Calculations on a neutral vacant Ga site in In<sub>2</sub>GaP<sub>3</sub> (P3m1) (24-atom cell, from the pure elements) with DFT (PBEsol) (remark: doubtful) yield an energy of formation of 4.0 eV.
Calculations on a neutral vacant O site (next to 3 Cd and 1 Zn) in MgCd<sub>3</sub>Zn<sub>4</sub>O<sub>8</sub> (P3m1) (32-atom cell, from the pure elements) with DFT (PBEsol) yield an energy of formation of 2.2 eV.
Calculations on a neutral vacant Fe site in rhombohedral BiFeO<sub>3</sub> (R3c) (40-atom cell, from the pure elements) with DFT (PBEsol) yield an energy of formation of 2.2 eV.
Calculations on a neutral vacant Mo site in NbMoN<sub>2</sub> (P-6m2) (36-atom cell, from the pure elements) with PET-OMat-S (machine-learned potential) yield an energy of formation of 0.1 eV.
Calculations on a neutral vacant S site (site 2 of 4) in ordered W<sub>0.25</sub>Mo<sub>0.75</sub>S<sub>2</sub> (Pmm2) (24-atom cell, from the pure elements) with SevenNet-0+D3(BJ) (machine-learned potential) yield an energy of formation of 3.2 eV.
Calculations on neutral Se on the S site (site 2 of 3) in ordered WS<sub>1.5</sub>Se<sub>0.5</sub> (P3m1) (24-atom cell, from the pure elements) with PBE+D3(BJ) yield an energy of formation of 0.6 eV.
Calculations on a neutral vacant Al site in Ti<sub>2</sub>AlN<sub>3</sub> (P-1) (36-atom cell, from the pure elements) with DFT (r2SCAN) yield an energy of formation of 0.6 eV.
Calculations on a neutral vacant Si site (next to 4 Hf and 4 Si) in C49 HfSi<sub>2</sub> (30-atom cell, Hf-rich) with DFT (r2SCAN) yield an energy of formation of 0.7 eV.
With DFT (PBEsol), we obtain for a neutral Ti vacancy (next to 3 C and 3 N) in Ti3CN2 (P-3m1) (24-atom cell, from the pure elements) (remark: doubtful: it includes the strain energy of another functional's geometry) an energy of formation of 5.9 eV.
Calculations on a neutral vacant Zr site in ZrW<sub>2</sub> (I4<sub>1</sub>/amd) (under -2.4% of biaxial strain in the (001) plane, 24-atom cell, W-rich) with DFT (PBEsol) (remark: doubtful: it includes the strain energy of another functional's geometry) yield an energy of formation of 6.4 eV.
With PET-OMat-S (machine-learned potential), we obtain for neutral In on the Ga site (site 1 of 2) in In<sub>3</sub>Ga<sub>2</sub>P<sub>3</sub>Sb<sub>2</sub> (Cm) (30-atom cell, from the pure elements) an energy of formation of 0.0 eV.
Calculations on neutral W on the Te site (next to 3 Mo) in WMoSe<sub>2</sub>Te<sub>2</sub> (P3m1) (24-atom cell, from the pure elements) with DFT (LDA) (remark: doubtful: it includes the strain energy of another functional's geometry) yield an energy of formation of 5.2 eV.